[PBEsol] ordered Zn0.25Cd0.75Se [P-43m]: bulk modulus B_0 = 55 GPa